formula & symmetry & system & method & remark & E − E(FM start) [meV per Cr atom] \\
\hline
CrPd$_8$ & I4/mmm & AFM, alternating (001) planes & DFT (PBEsol) & doubtful & -23.21 \\